1. V3Ru4Ge in Pmmm: DFT (r2SCAN) nearest-neighbour bond length d(Ru–Ge) 2.57 Å, nearest-neighbour bond length d(V–Ru) 2.57 Å
2. tetragonal AlCu2GeS4 in I-42m, No. 121: DFT (r2SCAN) nearest-neighbour bond length d(Al–S) 2.26 Å, nearest-neighbour bond length d(Cu–S) 2.29 Å, nearest-neighbour bond length d(Ge–S) 2.45 Å
3. hexagonal AlSiSr in P63/mmc, No. 194: DFT (r2SCAN) nearest-neighbour bond length d(Al–Si) 2.46 Å, nearest-neighbour bond length d(Sr–Al) 3.38 Å, nearest-neighbour bond length d(Sr–Si) 3.38 Å
4. Hf2ZnSb3 in P-4m2: DFT (r2SCAN) nearest-neighbour bond length d(Zn–Sb) 2.78 Å, nearest-neighbour bond length d(Hf–Sb) 2.94 Å
5. La2ZnCrO6 in P-1: r²SCAN+U nearest-neighbour bond length d(Cr–O) 1.89 Å, nearest-neighbour bond length d(Zn–O) 2.06 Å, nearest-neighbour bond length d(La–O) 2.40 Å
6. monoclinic lithium trifluoromethanesulfonate in P21/c, No. 14: r²SCAN+rVV10 nearest-neighbour bond length d(C–F) 1.33 Å, nearest-neighbour bond length d(S–O) 1.44 Å, nearest-neighbour bond length d(Li–O) 1.86 Å
7. Na2In2TeS3 in C2: r²SCAN+rVV10 nearest-neighbour bond length d(In–S) 2.46 Å, nearest-neighbour bond length d(Na–S) 2.75 Å, nearest-neighbour bond length d(In–Te) 2.77 Å
8. tetragonal Ag4F10Zr in I4/m, No. 87: DFT (r2SCAN) nearest-neighbour bond length d(Zr–F) 2.13 Å, nearest-neighbour bond length d(Ag–F) 2.29 Å
9. SrCuAu4Ga2 in R-3m: DFT (r2SCAN) nearest-neighbour bond length d(Au–Ga) 2.60 Å, nearest-neighbour bond length d(Cu–Au) 2.62 Å, nearest-neighbour bond length d(Sr–Au) 3.26 Å
10. La2Rh2Ge3 in Cmcm: DFT (r2SCAN) nearest-neighbour Ge–Ge distance 2.54 Å, nearest-neighbour bond length d(Rh–Ge) 2.60 Å, nearest-neighbour bond length d(La–Rh) 3.03 Å, nearest-neighbour bond length d(La–Ge) 3.07 Å
11. K2CeMgS4 in P2/m: r²SCAN+rVV10 nearest-neighbour bond length d(Ce–S) 2.68 Å, nearest-neighbour bond length d(Mg–S) 2.68 Å, nearest-neighbour bond length d(K–S) 3.14 Å
12. hexagonal Cr3RbSe3 in P63/m, No. 176: DFT (r2SCAN) nearest-neighbour bond length d(Cr–Se) 2.54 Å, nearest-neighbour bond length d(Rb–Se) 3.61 Å
13. AgVO(AsO4) in C2/c: r²SCAN+U nearest-neighbour bond length d(As–O) 1.69 Å, nearest-neighbour bond length d(V–O) 1.82 Å, nearest-neighbour bond length d(Ag–O) 2.42 Å
14. CuScSe2 in P21/c: DFT (r2SCAN) nearest-neighbour bond length d(Cu–Se) 2.42 Å, nearest-neighbour bond length d(Sc–Se) 2.68 Å
15. orthorhombic C2Fe2Sc in Fddd, No. 70: DFT (r2SCAN) nearest-neighbour bond length d(Fe–C) 1.83 Å, nearest-neighbour bond length d(Sc–C) 2.43 Å
16. monoclinic AgBr5InTl in C2/c, No. 15: r²SCAN+rVV10 nearest-neighbour bond length d(In–Br) 2.52 Å, nearest-neighbour bond length d(Ag–Br) 2.57 Å, nearest-neighbour bond length d(Tl–Br) 3.11 Å
17. LaCe2Cu4Si4 in Immm: DFT (r2SCAN) nearest-neighbour bond length d(Cu–Si) 2.34 Å, nearest-neighbour bond length d(Ce–Cu) 3.10 Å, nearest-neighbour bond length d(La–Cu) 3.14 Å
18. orthorhombic Ga5NbRu6 in Cmmm, No. 65: DFT (r2SCAN) nearest-neighbour bond length d(Ru–Ga) 2.57 Å, nearest-neighbour bond length d(Nb–Ru) 2.65 Å
19. ThReBr in P-3m1: r²SCAN+rVV10 nearest-neighbour Re–Re distance 2.49 Å, nearest-neighbour bond length d(Th–Re) 3.00 Å, nearest-neighbour bond length d(Th–Br) 3.13 Å
20. triclinic C7H8CuN4S2 in P-1, No. 2: r²SCAN+rVV10 nearest-neighbour bond length d(N–H) 1.01 Å, nearest-neighbour bond length d(C–H) 1.08 Å, nearest-neighbour bond length d(C–N) 1.30 Å, nearest-neighbour bond length d(H–S) 1.35 Å, nearest-neighbour bond length d(C–S) 1.75 Å, nearest-neighbour bond length d(Cu–N) 1.98 Å
21. cubic CuF6Rb2Tl in Fm-3m, No. 225: DFT (r2SCAN) nearest-neighbour bond length d(Cu–F) 1.98 Å, nearest-neighbour bond length d(Tl–F) 2.39 Å, nearest-neighbour bond length d(Rb–F) 3.10 Å
22. tetragonal PdRh3Zn4 in P4/mmm, No. 123: DFT (r2SCAN) nearest-neighbour bond length d(Rh–Zn) 2.57 Å, nearest-neighbour bond length d(Pd–Zn) 2.63 Å
23. tetragonal BaGeRh2Sn in I4mm, No. 107: DFT (r2SCAN) nearest-neighbour bond length d(Rh–Ge) 2.43 Å, nearest-neighbour bond length d(Rh–Sn) 2.61 Å, nearest-neighbour bond length d(Ba–Ge) 3.50 Å
24. Rb2CdSnBr6 in R-3: r²SCAN+rVV10 nearest-neighbour bond length d(Cd–Br) 2.76 Å, nearest-neighbour bond length d(Sn–Br) 2.92 Å, nearest-neighbour bond length d(Rb–Br) 3.43 Å